{"compound": "in-plane N diffusion at the Cu(111)/TiN(111) coincidence interface (Ti-terminated TiN)", "system": "commensurate 4:3 interface supercell, rotated 30°, TiN strained -2.4%/-2.4%", "method": "RPBE", "remark": "the same calculation in r2SCAN missed its lab check; an idealized interface", "activation energy for diffusion along [-101] (including any defect formation energy) [eV]": 0.70, "activation energy for diffusion along [1-21] (including any defect formation energy) [eV]": 0.70, "minimum activation energy over directions, referenced to bulk diffusion [eV]": -0.16, "lowest grain-boundary diffusion activation energy relative to bulk, including the segregation energy [eV]": -3.06}
{"compound": "one Cl atom replacing one O atom in amorphous In-Zn oxide (In:Zn atomic ratio 1:5)", "system": "relative to half a molecule each of Cl2 and O2, electron chemical potential at the CBM, O site originally bonded to In at 2.04, 2.08 and 2.13 Å", "method": "hybrid DFT (HSE06)", "remark": "a learned potential made the glass; not checked against measurements; one site in one model", "defect formation energy E^f[X^q] for q = +1 [eV]": 1.01}